We ran r2SCAN+rVV10 on a hexagonal wurtzite Al0.67Sc0.33N(0001) slab between the Ta-terminated (111) surfaces of two TaN electrodes shorted together (8 cation planes thick, ordered alloy with zigzag chains of the rarer cation, rock-salt TaN strained to fit the film, abrupt single-domain model, polarized from bottom to top, with one N moved from the film's outermost layer into the electrode at the top interface, one per 55 Å², neutral cell, planes counted from the interface that the polarization points away from) (remark: not checked against measurements; the electrode is strained by up to 5.4%; an electrode reconstructed; the defect may be spread over several sites) and found that its defect-induced band shift relative to the Fermi level in cation plane 1 is -0.06 eV, its defect-induced band shift relative to the Fermi level in cation plane 2 is -0.03 eV, its defect-induced band shift relative to the Fermi level in cation plane 3 is -0.02 eV, its defect-induced band shift relative to the Fermi level in cation plane 4 is 0.01 eV, its defect-induced band shift relative to the Fermi level in cation plane 5 is 0.01 eV and its defect-induced band shift relative to the Fermi level in cation plane 6 is 0.04 eV.